Formula, Symmetry, Functional, Static index of refraction (electronic only), High-frequency dielectric constant, Refractive index at a wavelength of 589 nm, Long-wavelength Δn, Birefringence value (Δn) at λ = 589 nm, Vd
YbO(OH), P21/m, r2SCAN shifted to the HSE06 gap, 1.80, 3.23, 1.82, 0.066, 0.073, 51